AlGaAg$_{2}$O$_{4}$ (C2/m) / PBE+D3(BJ) / calculated smallest valence-to-conduction band gap at the same k-point 1.218 eV
half-Heusler BiNiLu, -0.5% biaxial strain in the (001) plane / HSE06 hybrid DFT / calculated smallest valence-to-conduction band gap at the same k-point 1.032 eV